First-principles data

compound, symmetry, functional, result
ordered Ta0.5Nb0.5C, R-3m, r²SCAN, ħω_p 7.11 eV; rms band velocity at the Fermi level 8.14 ×10⁵ m/s; ρ0λ product 8.22 ×10⁻¹⁶ Ω m²; lowest free-carrier plasma energy 6.63 eV; largest intraband plasma frequency 7.34 eV; ρ0λ along the best axis 7.87 ×10⁻¹⁶ Ω m²
SrBiSe3, C2/m, r²SCAN+rVV10, DOS effective mass md* of the conduction band 1.7 m_e; effective density of states in the conduction band at 300 K 5.4e+19 per cm³; energy of the next conduction band above the lowest one 0.25 eV; hole mass 0.36 m_e; hole density-of-states effective mass 1.5 m_e; effective density of states in the valence band at 300 K 4.6e+19 per cm³